Computed values

1. Ca3InO in Pm-3m: DFT-LDA electronic DOS in a window of about ±0.2 eV centered on the Fermi energy 0.742 states/eV per atom
2. ZnCuAgGeTe4 in I-4, No. 82, +0.75% biaxial strain in the (001) plane: DFT-LDA electronic DOS in a window of about ±0.2 eV centered on the Fermi energy 0.124 states/eV per atom
3. InCaGe in P3m1, No. 156: BLYP electronic DOS in a window of about ±0.2 eV centered on the Fermi energy 0.389 states/eV per atom, avg. Fermi velocity v_F 5.798 10⁵ m/s
4. AlPt4Ti in Cmmm, No. 65, +2% biaxial strain in the (001) plane: MVS electronic DOS in a window of about ±0.2 eV centered on the Fermi energy 0.436 states/eV per atom
5. Al3CoTi2 in P4/mmm, No. 123: DFT (PBEsol) electronic DOS in a window of about ±0.2 eV centered on the Fermi energy 0.778 states/eV per atom, Hill shear modulus 85.17 GPa, VRH-averaged elastic modulus E 211.4 GPa, elastic modulus C11 237.5 GPa, elastic modulus C12 73.43 GPa, elastic modulus C13 104.9 GPa
6. GaSrN in P4/nmm, No. 129: r2SCAN+D3(BJ) electronic DOS in a window of about ±0.2 eV centered on the Fermi energy 0.166 states/eV per atom
7. InTi3N in Cmmm, No. 65: MVS electronic DOS in a window of about ±0.2 eV centered on the Fermi energy 0.686 states/eV per atom
8. V2W in I4/mmm: LDA+SOC electronic DOS in a window of about ±0.2 eV centered on the Fermi energy 1.122 states/eV per atom, avg. Fermi velocity v_F 4.218 10⁵ m/s
9. IrYP2 in I-4m2, No. 119, on the lattice of YNiP2: TM electronic DOS in a window of about ±0.2 eV centered on the Fermi energy 0.455 states/eV per atom, avg. Fermi velocity v_F 4.614 10⁵ m/s
10. La2BCl in R-3m, No. 166: AM05 electronic DOS in a window of about ±0.2 eV centered on the Fermi energy 0.920 states/eV per atom, avg. Fermi velocity v_F 1.755 10⁵ m/s
11. Au3In2Sb5 in R3m, No. 160: mTASK electronic DOS in a window of about ±0.2 eV centered on the Fermi energy 0.462 states/eV per atom
12. WGe2 (tungsten digermanide) in I4/mmm, No. 139, +1% uniaxial strain along [110]: HSE06 hybrid DFT electronic DOS in a window of about ±0.2 eV centered on the Fermi energy 0.102 states/eV per atom, elastic strain energy 1.814 meV/atom, stress along the uniaxial loading direction (positive for tension) 3.970 GPa
13. Nb4B2SnTe in P-6m2, No. 187: HSE06 hybrid DFT electronic DOS in a window of about ±0.2 eV centered on the Fermi energy 0.319 states/eV per atom
14. VMoS4 in P-6m2, No. 187: SCAN electronic DOS in a window of about ±0.2 eV centered on the Fermi energy 0.153 states/eV per atom, spin polarization P close to the Fermi level -71.44 %, maximum spin magnetic moment on a single atom 1.004 μB
15. InBSb2 in P-4m2, -1.6% uniaxial strain along [001]: TM electronic DOS in a window of about ±0.2 eV centered on the Fermi energy 0.116 states/eV per atom, elastic strain energy 1.486 meV/atom, stress along the uniaxial loading direction (positive for tension) -1.192 GPa
16. InTi2C MAX phase, +3.6% biaxial strain in the (10-10) plane: WC electronic DOS in a window of about ±0.2 eV centered on the Fermi energy 0.346 states/eV per atom
17. In5N4P in R3m, No. 160, at 10 GPa: DFT-LDA electronic DOS in a window of about ±0.2 eV centered on the Fermi energy 0.062 states/eV per atom
18. TiRuRh2 in P4/mmm: DFT (PBEsol) electronic DOS in a window of about ±0.2 eV centered on the Fermi energy 1.061 states/eV per atom, avg. Fermi velocity v_F 3.978 10⁵ m/s, Hill shear modulus 133.6 GPa, VRH-averaged elastic modulus E 343.1 GPa, elastic modulus C11 366.0 GPa, elastic modulus C12 229.5 GPa
19. AuSr in R-3m, No. 166: vdW-DF3-opt2 electronic DOS in a window of about ±0.2 eV centered on the Fermi energy 0.518 states/eV per atom, avg. Fermi velocity v_F 5.779 10⁵ m/s
20. MoWO5 in Amm2: HSE06 hybrid DFT electronic DOS in a window of about ±0.2 eV centered on the Fermi energy 0.246 states/eV per atom
21. W3Ta5 in Cmmm, No. 65: WC electronic DOS in a window of about ±0.2 eV centered on the Fermi energy 0.911 states/eV per atom
22. TiW2Ta3 in P3m1, No. 156: DFT-LDA electronic DOS in a window of about ±0.2 eV centered on the Fermi energy 1.054 states/eV per atom
23. Cu3AuSn2 in P-3m1: HSE06 hybrid DFT electronic DOS in a window of about ±0.2 eV centered on the Fermi energy 0.249 states/eV per atom
24. FeCr3Mo2 in R-3m, No. 166, +1.5% uniaxial strain along [11-20]: HSE06 hybrid DFT electronic DOS in a window of about ±0.2 eV centered on the Fermi energy 0.700 states/eV per atom, elastic strain energy 1.750 meV/atom, stress along the uniaxial loading direction (positive for tension) 3.111 GPa